Simulation summary

formula & symmetry & system & theory & remark & result & expt. \\
\hline
orthorhombic LaSiSb & No. 63 & (021) facet & r2SCAN & - & specific surface energy 0.72 J m-2 & - \\
triclinic KNiO₂ (potassium nickel oxide) & No. 2 & temperature: 300 & Boltzmann equation in PET-OMat, on a structure that the potential relaxed and DFT didn't & - & mean frequency-normalised phonon linewidth at 300 K from MLIP-based Boltzmann transport 2.42 %; ratio of coherences' conductivity κ_C to total lattice thermal conductivity at 300 K (Boltzmann equation, machine-learned force field) 18.98 %; Γ_4ph/Γ_total of heat-carrying modes (300 K, BTE, ML potential) 8.1 %; phonon MFP at 50% of cumulative κ_L at 300 K from the Boltzmann transport equation with an MLIP 8.3 nm & - \\
monoclinic RuScNOF₆ & No. 8 & - & HSE06 & - & computed band gap 4.12 eV & - \\
cubic In₃S₄ (indium sulfide) & No. 227 & - & isotropic Eliashberg theory in r2SCAN & - & superconducting T_c within the isotropic approximation to Eliashberg theory 12.4 K & - \\
orthorhombic ZnSnO₂ (zinc tin oxide) & No. 29 & gap: G0W0 & the Bethe-Salpeter equation (on r2SCAN's bands, from G0W0's gap) & - & computed lowest dipole-allowed excitonic transition energy (using the G_0W_0 gap) 3.62 eV & - \\
tetragonal AlGa₃Li₂As₂Te₄ & No. 115 & - & ensemble Monte Carlo (on r2SCAN's valleys corrected by HSE06) & - & relative decrease in electron velocity between the peak-velocity field and twice that field 19 %; peak electron drift velocity 1.19 10⁷ cm/s; field required for 90% of maximum electron velocity 33 kV/cm; Monte Carlo electron mobility along the field 510 cm²/Vs; average energy per electron in an electric field of 100 kV/cm 0.379 eV; transient electron drift velocity averaged over the initial 50 nm at 100 kV/cm 1.76 10⁷ cm/s & - \\
1T-PdS₂ & - & - & optB86b-vdW & - & density 5.49 g/cm3; signed distance to the hull of all other phases (positive above) 50 meV per atom; density of states at the Fermi level 0.34 per eV per atom & PdS2 (Pbca): density 4.75 g/cm³ \\
beta-SiB₃ & - & (301) facet & r2SCAN & may be polar & specific surface energy 2.28 J m-2 & - \\
Au3SbS3 & R3c & (12-32) surface & r2SCAN+rVV10 & - & specific surface energy 0.56 J m-2 & - \\
tetragonal Ni₁₁BeGe₄ (nickel beryllium germanide) & No. 139 & - & r2SCAN & - & ΔH_f -0.24 eV/atom & - \\
monoclinic Ga₂La₂PbBaO₈ & No. 4 & - & r2SCAN & - & Debye sound velocity 2.88 km/s; maximum sound velocity over all directions 5.21 km/s; minimum sound velocity over all directions 2.18 km/s; polycrystalline specific acoustic impedance ρv_L 32.8 MRayl; Cahill–Watson–Pohl κ_L,min at T = 300 K 0.82 W m-1 K-1 & - \\
pyrochlore Ru₂Ca₂O₇ & - & - & r2SCAN & - & bulk modulus 168 GPa & - \\
monoclinic Ge₃As₂Te₆ & No. 12 & - & HSE06 & - & computed smallest direct band-gap energy E_g,dir 0.62 eV & - \\
BaNbO3 & P63/mmc & - & r2SCAN+rVV10 & - & shear modulus μ 77 GPa; E-modulus 199 GPa & - \\
monoclinic KVCl₆ (potassium vanadium chloride) & No. 15 & - & r2SCAN+rVV10 & without LO-TO splitting & top zone-centre optical mode 387 cm⁻¹ & - \\
rhombohedral YCl₃ (yttrium chloride) & No. 167 & - & r2SCAN & - & electron DOS mass 2.38 m₀; valence-band DOS effective mass 8.60 m₀; minimum interband spacing to the next-higher band over near-edge electron states 0.02 eV; m*_e along the lightest axis 1.12 m₀; electron effective mass in the heaviest direction 1.20 m₀; energy of the lowest opposite-spin conduction state above the conduction band minimum 0.00 eV & - \\
tetragonal Dy-Rh-Ga compound DyRhGa₅ & No. 123 & - & r2SCAN & - & electrical resistivity at 300 K 16.0 micro-ohm cm & - \\
Mn5SiO12 & Cmmm & - & r2SCAN+U & - & bulk modulus 257 GPa & - \\
Ba3LaAlGeO8 & Pc & temperature: 300 & r2SCAN & - & κ_lat along the highest-conductivity axis (T = 300 K, r²SCAN) 1.46 W m-1 K-1; isotope-pure κ_ph at T = 300 K, averaged over directions (BTE, r2SCAN) 1.34 W m-1 K-1; four-phonon (4ph) share of scattering among the phonons responsible for heat transport at 300 K from the Peierls–Boltzmann equation in r2SCAN 9.9 %; Λ at κ_cum/κ_L = 0.5 (r2SCAN phonon BTE, 300 K) 21.0 nm; a-axis lattice thermal conductivity at 300 K (r2SCAN, phonon BTE) 1.25 W m-1 K-1; BTE-calculated b-direction phonon thermal conductivity κ_ph at 300 K in r2SCAN 1.46 W m-1 K-1 & - \\
tetragonal AlBa₃O₄F & No. 140 & - & r2SCAN & - & static ε_r 21.6 & - \\
orthorhombic Be₂GeO₄ & No. 62 & temperature: 300 & r2SCAN & - & phonon thermal conductivity along the c axis at 300 K from r2SCAN Boltzmann transport calculations 53.92 W m-1 K-1; increase in κ_L from natural abundance to isotopically pure at 300 K in r2SCAN 7.4 % & - \\
orthorhombic AgUS₃ (silver uranium sulfide) & No. 62 & - & HSE06 & - & computed smallest direct band-gap energy E_g,dir 1.67 eV; computed energy gap including spin-orbit interaction 1.35 eV & - \\
Fe4B6O13 & Cc & - & r2SCAN+U & - & maximum atomic magnetic moment μ_max 3.32 μB; saturation magnetization 0.00 T; E(lowest non-FM order) − E(FM) -34 meV per magnetic atom & - \\
rhombohedral TiFeBiCaO₆ & No. 146 & - & r2SCAN+U & - & maximum atomic magnetic moment μ_max 3.93 μB; saturation magnetization 0.00 T; E(lowest non-FM order) − E(FM) -12 meV per magnetic atom & - \\
monoclinic Mg₂Ag₆BaGe₄O₁₂ & No. 12 & - & r2SCAN & - & plasma energy (minimum over polarisation directions) 0.01 eV; median-to-maximum ratio of the plasma frequencies along the three principal axes 1; α_sol (flat surface) 54 %; luminous transmittance in daylight (10 nm film) 97 %; plasmonic quality factor −ε_1/ε_2 at 633 nm 0.00; spectral reflectance at 633 nm 49 % & - \\
marcasite-type RuAs₂ & No. 58 & - & r2SCAN & - & LTC in the direction of easiest heat flow at 300 K from the phonon Boltzmann equation at the r2SCAN level 36.75 W m-1 K-1 & - \\
monoclinic Pr₂K₄Se₂S₅ & No. 3 & - & r2SCAN & - & ΔH_f -1.64 eV/atom & - \\
rhombohedral TiSnCl₆ (titanium tin chloride) & No. 146 & - & a fit to the RPA's screening (on r2SCAN's bands) & - & screening parameter 1.19 Å⁻¹ & - \\
rhombohedral SrHg₃Ti₄O₁₂ (strontium mercury titanium oxide) & No. 146 & - & HSEsol & - & computed smallest direct band-gap energy E_g,dir 3.30 eV; computed energy gap including spin-orbit interaction 3.21 eV; density 8.00 g/cm3; signed distance to the hull of all other phases (positive above) 41 meV per atom & - \\
tetragonal Ba₄Nb₃O₁₀ (barium niobium oxide) & No. 139 & - & r2SCAN & - & net magnetization 0.00 μ_B/atom & - \\
cubic TaFeAs (tantalum iron arsenide) & No. 216 & - & r2SCAN & - & atomic volume 15.1 Å³ per atom & - \\
hexagonal Sc₃TiB₈ (scandium titanium boride) & No. 191 & - & r2SCAN & - & bulk modulus 210 GPa & - \\